DFT results

A neutral vacancy on the oxygen sublattice (V_O) (next to 2 Ru) in orthorhombic RuWO5 (space group Pmma) (relative to the pure elements, supercell of 28 atoms) was studied in DFT-r2SCAN, where its formation energy E_f equals 3.66 eV.
Within DFT-HSE06, triclinic Sn2GeSi2 (space group P-1) is found to have an electronic density of states near the Fermi level (within about 0.4 eV) of 0.034 states/eV per atom.
Rb3Tl3Cl2Br4 (space group Cm) was studied in DFT-PBEsol (remark: doubtful), where its directionally averaged hole effective mass (harmonic mean) equals 1.616 m₀.
Within r2SCAN+rVV10, a neutral vacancy on the nickel sublattice (V_Ni) in hexagonal Y2Ni3Cu (space group P6_3/mmc) (relative to the pure elements, supercell of 36 atoms) (remark: doubtful: it includes the strain energy of another functional's geometry) is found to have a formation energy E_f of 2.14 eV.
The (11-20) surface of Cd2ZnS2Te (space group P3m1) (6.2 Å film) was studied in DFT-r2SCAN, where its CBM depth below vacuum equals 3.79 eV.
Within HSE06+D3, a sheet of NbSe2Br2 (space group C2/m) (2 layers) is found to have a calculated minimum direct energy gap of 2.053 eV.
Within DFT-HSE06, monoclinic Cs2I3Br (space group Cm) is found to have a mean shortest distance from Br to any other atom of 3.114 Å and a mean shortest distance from I to any other atom of 2.972 Å.
Within DFT (LDA), the (001) surface of Al (space group Fm-3m) (12.0 Å film) is found to have a vacuum work function of 4.39 eV. When it is measured, the work function is 4.41 eV (fcc, (001) face).
Substitutional manganese on the iron site (Mn_Fe) (site 2 of 4) in monoclinic Fe5Co3B8 (space group Cm) (substitution level 1/10) was studied in DFT-r2SCAN (remark: doubtful: the cells may be in different spin or electronic states, so their differences needn't come from the stated change), where its electronic density of states near the Fermi level (within about 0.4 eV) equals 0.538 states/eV per atom, its spin polarization ratio near the Fermi energy equals -33.58 %, its total spin magnetic moment of the cell equals 16.06 Bohr magnetons and its maximum spin magnetic moment on a single atom equals 2.155 Bohr magnetons.
Within DFT-HSE06, substitutional selenium on the iodine site (Se_I) in a sheet of La2GeI2 (substitution level 1/14) (remark: doubtful: it includes the strain energy of another functional's geometry) is found to have a substitution energy E_sub of 0.69 eV.
rhombohedral Co3Cu (space group R-3m) was studied in DFT-PBEsol, where its elastic stiffness c12 equals 166.2 GPa, its elastic stiffness c13 equals 115.0 GPa, its elastic stiffness c33 equals 392.8 GPa, its elastic stiffness c44 equals 84.41 GPa, its maximum spin magnetic moment on a single atom equals 1.669 Bohr magnetons and its isotropic Poisson ratio (VRH) equals 0.307.
The (1 1 0) surface plane of cubic MgZrPdZn (space group F-43m) (film thickness 4.6 Å) was studied in PET-OMat-S (machine-learned potential), where its surface energy per unit area equals 1.27 J/m2.
Within DFT-r2SCAN, triclinic Zn6S2TeSe3 (space group P1) is found to have a volume of 22.5 Å³ per atom.
Within DFT-r2SCAN, a neutral niobium-on-tin antisite defect (Nb_Sn) (10-fold site) in orthorhombic NbSn5 (space group Pmma) (supercell size: 24 atoms) is found to have an electronic density of states near the Fermi level (within about 0.4 eV) of 0.455 states/eV per atom.
The (0 1 0) surface plane of monoclinic Ge2Bi2Se5 (space group Cm) (film thickness 8.6 Å) was studied in DFT-r2SCAN, where its mean nearest-neighbor separation equals 2.602 Å, its extent of the slab's atomic coordinates along the surface normal equals 5.755 Å and its minimum interatomic distance equals 2.492 Å.
A neutral potassium interstitial (K_i) in trigonal K2NaAg3C6N6 (space group P-31m) (relative to the pure elements, supercell of 54 atoms) was studied in DFT-PBEsol, where its formation energy E_f equals -1.04 eV.
The (1 0 0) surface plane of tetragonal Ti3Ge2 (space group P4/mbm) (film thickness 13.5 Å) was studied in WC (remark: doubtful: it includes the strain energy of another functional's geometry), where its surface energy per unit area equals 2.51 J/m2.
Substitutional sulfur on the chlorine site (S_Cl) in a sheet of WO2Cl2 (S doping level: 25%) was studied in DFT-PBEsol, where its total spin magnetic moment of the cell equals 1 Bohr magnetons and its maximum spin magnetic moment on a single atom equals 0.607 Bohr magnetons.
Within DFT-PBEsol, the (11-20) surface plane of rhombohedral RbBiF6 (space group R-3) (film thickness 3.9 Å) is found to have an ionization potential of 9.58 eV.
Within DFT-r2SCAN, cubic V6TeSe (space group Pm-3) is found to have a volume of 13.8 Å³ per atom.
Within PET-OMat-S (machine-learned potential), tetragonal Cu2SiSe4 (space group I-42m) is found to have an elastic stiffness c44 of 16.26 GPa, an isotropic Poisson ratio (VRH) of 0.360, a longitudinal wave speed cL in a polycrystal of 3.226 km s⁻¹, a transverse elastic wave velocity in the polycrystal of 1.510 km s⁻¹ and a Debye temperature ΘD from the average sound velocity of 178.7 K.
The (1 0 0) surface plane of tetragonal AgSO4 (space group I-4) (film thickness 8.8 Å) was studied in HSEsol, where its vacuum work function equals 7.97 eV.
The (0 0 1) surface plane of tetragonal Sn4S5 (space group I4/m) (film thickness 8.3 Å) was studied in DFT-PBEsol, where its vacuum work function equals 4.63 eV.
The (1 0 0) surface plane of tetragonal LaRhNiSnAs (space group P4/nmm) (film thickness 8.6 Å) was studied in DFT-PBEsol, where its calculated band gap equals 0.00 eV.